Calculated properties

## O-vacancy defect near the interface of an amorphous Hf0.5Zr0.5O2 film on amorphous SiO2, 5.6 Å into the amorphous Hf0.5Zr0.5O2 from interface 1, at a site bonded to 3 Zr
TASK results
remark: one site in one model; shallow levels aren't counted; a lower structure may be missing
stable charge state at the VBM of amorphous Hf0.5Zr0.5O2: 2 e
equilibrium charge state at EF = EC in a-Hf0.5Zr0.5O2: -2 e

## α-cristobalite SiO2(101) with 4.9 single silanols per nm², etch step (*O)Si(OH)3 + HCOOH(g) → *OH + Si(OCHO)(OH)3(g) (HCOOH breaking the last Si-O back bond; once the site has reacted with 2 H2O), 1.63 nm² cell
HSE06-D3(BJ)//r²SCAN+rVV10 with a ωB97M-V cluster correction results
remark: r2SCAN+rVV10 missed its lab check on barriers
ΔE‡ relative to the adsorbed reactants: 1.89 eV
ΔETS vs. isolated reactants: 1.04 eV
transition-state energy relative to the adsorbed products: 1.37 eV
effective barrier (largest energy rise from an earlier to a later state along the pathway, including desorption): 1.89 eV

## amorphous HfO2 surface with an OH density of 6.7 nm⁻², bis(ethylcyclopentadienyl)ruthenium adsorbed on a full inhibitor layer of ethanol (bound by EtOH + OH* → C2H5O* + H2O; 5.9 per nm²), less one molecule per cell,, 1.19 nm² cell, gas at 10 Pa
transition-state theory on rev-vdW-DF2//r²SCAN+rVV10 results
remark: not checked against measurements; one patch of a glass that a learned potential made; with estimated vibrations
log₁₀ of the equilibrium fractional surface coverage of the undissociated molecule at 250 °C, reactions excluded: -7.6

## TiSi2(131) surface step CHNH2(ad) → CNH2(ad) + H(ad) (Strukturbericht C54, Si/Ti-terminated, cell edges a < b < c)
rev-vdW-DF2 results
remark: not checked against measurements
reaction energy at infinite separation of the adsorbed species: 0.20 eV

## TiCp2Cl2 adsorbed on hydroxylated α-Al2O3(0001), with 15.3 bridging OH per nm², coverage 0.73 per nm², intact
r²SCAN+rVV10 results
E_def,surf: 0.07 eV
energy cost of distorting the adsorbate from its free geometry to its adsorbed geometry: 0.04 eV
interaction energy (E_int) of the distorted fragments, adsorbate and surface: -1.12 eV
Ec^nl contribution to E_ads: -0.52 eV

## F_O defect in melt-quenched amorphous InGaZnO4 (quench rate: 270 K/ps), at an O site originally bonded to Zn at 1.93 Å, In at 2.06 Å, In at 2.13 Å
HISS results
remark: a learned potential made the glass; not checked against measurements; one site in one model
incorporation energy of ½F2 into the O vacancy (initial charge 0, final charge +1, Fermi energy at the CBM, negative if exothermic): -4.90 eV
incorporation energy of ½F2 into the O vacancy (initial charge +2, final charge +1, Fermi energy at the CBM, negative if exothermic): -5.27 eV

## substitutional Cl at the O site in a-InGaZnO with In:Ga:Zn = 2:1:2, mean over sites
r2SCAN meta-GGA results
remark: a learned potential made the glass; not checked against measurements
incorporation energy of ½Cl2 into the O vacancy (initial charge 0, final charge +1, Fermi energy at the CBM, negative if exothermic): -2.13 eV
incorporation energy of ½Cl2 into the O vacancy (initial charge +2, final charge +1, Fermi energy at the CBM, negative if exothermic): -1.96 eV

## inward diffusion of H at the Cu(111) surface, the most weakly bound atom of an adsorbed layer of 9.9 H atoms/nm² (5 per cell), with the others left on the surface, from its most stable site up to 2.15 Å deep to that 2.15 to 4.3 Å deep, no tunneling
BEEF-vdW + harmonic transition-state theory on rescaled rev-vdW-DF2 geometries and vibrations results
remark: not checked against measurements
log10 of the rate coefficient in 1/s at 200 °C: 9.1
log10 of the rate coefficient in 1/s at 300 °C: 9.8
log10 of the rate coefficient in 1/s at 400 °C: 10.2

## reaction Ru(chd)(CO)3(g) + 3/2 O2(g) → Ru(s) + C6H6(g) + 3 CO2(g) + H2(g), chd: 1,3-cyclohexadiene
CCSD(T) with measured sublimation enthalpies results
reaction enthalpy at 298 K: -7.14 eV

## polar orthorhombic (Pca21) Hf0.5Zr0.5O2 with Ga on 12.5% of the cation sites and compensating vacancies on 3.12% of the O sites, (111) film at +2% biaxial strain, one quasi-random Hf14Zr14Ga4O62 cell, single domain, axis 1 the long one and 3 along the polarization as counted from fluorite
GGA-PBEsol results
remark: not checked against measurements; the polar phase is strongly distorted
second-order elastic constant C44: 56 GPa
second-order elastic constant C55: 39 GPa
second-order elastic constant C66: 55 GPa

## a-Al2O3/a-In3GaZn2O8 stack, O atom (bonded to 2 Al at 1.71 to 1.73 Å and 1 In at 2.24 Å; 0.6 Å into the amorphous In3GaZn2O8 from the interface) in a stack
HSE06 hybrid DFT results
remark: one small model of the interface
ground-state intrinsic atomic orbital (IAO) charge on the oxygen atom: -0.91 e

## H-terminated Si0.5Ge0.5(100)-(2×1) (one H per dimer atom), Cl atom (bonded to Ge of the surface) of reacted Cl2 (split into Cl (on Ge) and Cl (on Si)), coverage 0.82 per nm²
PBEsol ΔSCF on r²SCAN+rVV10 geometries results
remark: not checked against measurements; one random arrangement of the alloy; other products may be lower
Cl 2p3/2 core-level shift with respect to Cl bound to another Cl in gaseous Cl2: -4.64 eV

## dangling bond on a silicon atom with two Si and one O nearest neighbors, in the vicinity of the Al2O3/Si(001) interface, 0.6 Å into the Si from interface 2, the lower (001) face of Si against Al2O3, total charge 0, reaction: Si• + H2 → Si-H + H
r²SCAN + transition-state theory with a kT/h prefactor results
remark: one path at one site in one model; the released atom ends up bonded, not free; the same calculation in HSE06 missed its lab check
log10 of the ZPE-corrected forward rate constant in s⁻¹ at 125 °C: 3.6
log10 of the ZPE-corrected forward rate constant in s⁻¹ at 400 °C: 7.6

## attack by HF(aq) on the SiON model cluster SiF3-OSi(NH2)3 with rupture of the Si–O bond, 3 further explicit waters, etchant at 1 mol/L, associative path
B3LYP-D4/C-PCM results
remark: this method missed its lab check
increase in Gibbs energy at 25 °C across the pair of points setting the barrier in ωB97M-V: 38.3 kJ/mol

## splitting of a free IrH2 molecule into neutral IrH and H fragments
B2GP-PLYP-D3(BJ)//ωB97X-D3(BJ) results
remark: not checked against measurements
0 K bond dissociation energy: 3.00 eV

## gas-phase dissociative electron attachment e⁻ + Fe(acac) → Fe⁻ + acac, acac: acetylacetonato
B2GP-PLYP-D3(BJ)//ωB97X-D3(BJ) results
remark: not checked against measurements; a ground state's spin is unsure
thermodynamic threshold (T = 0 K): 3.40 eV

## gaseous Ga(NHMe)3, name: tris(methylamido)gallium
ωB97X-D3(BJ) results
central atom–ligand distance d(Ga–N): 1.821 Å
θ(N–Ga–N): 120 degrees

## a-Si3N4 with 4.3 NH2/nm² and 4.3 NH/nm², reaction N-H* + Ge2H6 → N-GeH3* + GeH4, 1.16 nm² cell, gas at 10 Pa
transition-state theory on r²SCAN+rVV10 results
remark: not checked against measurements; its edge-sharing tetrahedra may be unusually reactive; one patch of a glass that a learned potential made; the slab has a lower form
Arrhenius activation energy for product desorption into the gas phase at 250 °C: 0.19 eV
log10 of the product desorption prefactor in s⁻¹ (250 °C): 14.5
common logarithm of k_des in s⁻¹ for the volatile product at 250 °C: 12.6

## amorphous mixed oxide of indium, gallium and zinc in the atomic proportions 2:1:1, O atom (bonded to 2 In and 2 Zn at 1.95 to 2.21 Å), defect-free, quenched sample 5
r²SCAN with semicore states results
remark: such values missed their lab check; a learned potential made the glass
¹⁷O NMR quadrupolar coupling parameter C_Q: 0.94 MHz

## SiHF3 adsorbed on Mo(111)
RPBE//rev-vdW-DF2 results
remark: the same calculation in rev-vdW-DF2 missed its lab check; some starts fell apart, so it may be short-lived
adsorption energy, with more negative values meaning stronger binding: 0.13 eV
formation energy E_f with respect to gaseous HF, SiH4 and H2: -3.39 eV

## single adsorbed copper atom on (110)-oriented tantalum strained 3% in biaxial tension
r²SCAN+rVV10 results
shortest distance to an Ta atom at the transition state of the lowest-barrier hop: 2.51 Å
Δz from the clean surface's topmost atom, at the saddle point of the hop with the lowest activation energy: 1.96 Å
net atomic charge from Bader analysis at the saddle of the easiest hop: -0.45 e
absolute Hirshfeld spin moment of the adatom at the saddle point of the easiest hop: 0.00 Bohr magnetons

## gas-phase dissociative electron attachment e⁻ + BMe(OMe)2 → BMe(OMe) + OCH3⁻
r²SCAN-D4//ωB97X-D3(BJ) results
remark: not checked against measurements
thermodynamic threshold (T = 0 K): 4.00 eV

## a C dangling bond (backed by three Si) near the interface of SiO2 on the polar faces of 4H-SiC, 0.8 Å into the 4H-SiC from interface 2, the C face, (000-1), of 4H-SiC against SiO2, total charge +1, reaction: among the atoms of C-H + H in a bond of the channel, a step that breaks C-H and Si-H and forms C-H and C-Si
HSE06 hybrid DFT results
remark: one path at one site in one model; a more direct path may be much lower; the products have a lower arrangement; this method missed its lab check
reverse energy barrier: 0.87 eV

## gaseous Ir(dmp)3, dmp: 3-dimethylaminopropyl
PBE0-D3(BJ) results
magnitude of the dipole moment: 4.90 D
energy of the highest occupied molecular orbital: -4.65 eV
theoretical HOMO-LUMO energy gap: 4.31 eV
E_ZPE: 1338.2 kJ/mol
S°(298 K): 626 J/(mol K)
wavenumber of the strongest IR-active mode in the harmonic approximation: 2995 cm-1